DFT results

Formula, Symmetry, Case, Theory, Result
NbSe2Cl2, -, "sheet, +2% uniaxial strain in its plane, at right angles to a shortest lattice vector, other dimensions held", GLLB-SC, hole mass (harmonic mean over directions) 8.035 m_e
lanthanum orthotantalate (LaTaO4), Pbca, "+2.4% biaxial strain in the (001) plane, other dimensions held", r²SCAN+SOC, calculated smallest direct gap 3.505 eV
Mg3Pb3S2Se4, P-3m1, -, SevenNet-l3i5 (machine-learned potential), volume 24 Å³ per atom
silver copper thallium telluride (Ag3CuTl4Te8), P-4, -, r2SCAN, calculated band gap 0.0 eV
Nb5MoSn2, P-4m2, -3% biaxial strain in the (001) plane, WC, density of states within about 0.2 eV of the Fermi level 0.884 states/eV per atom
WTa2S4Se2, P-6m2, -, r²SCAN+rVV10, density of states within about 0.2 eV of the Fermi level 0.567 states/eV per atom
SnHf2S5Se, P3m1, "+3% biaxial strain in the (0001) plane, other dimensions held", rev-vdW-DF2, "hole mass (harmonic mean over directions) 0.329 m_e; energy relative to the unstrained cell 18.79 meV/atom; mean in-plane stress, positive in tension 4.263 GPa"
SrNa4CSe, P-6m2, -, r2SCAN, density 2.632 g/cm³; mean distance to the nearest neighbour 2.793 Å; lattice constant a 4.782 Å; lattice constant c 8.617 Å; mean distance from the Se site to its 2 nearest neighbours 2.786 Å
Mn2GeCl6, P-31m, -, TASK, hole mass (harmonic mean over directions) 1.347 m_e; largest spin moment on one atom 4.546 μB
GaIn5N3As3, P3m1, at 10 GPa, r2SCAN, change in volume -7.667 %
ordered CdMnSe0.5Te1.5, P3m1, -, PBEsol, formation energy -0.2 eV per atom
Co3CuInBi intermetallic, P3m1, -, r2SCAN, density of states within about 0.2 eV of the Fermi level 0.524 states/eV per atom; spin polarisation near the Fermi level -44.45 %; largest spin moment on one atom 1.413 μB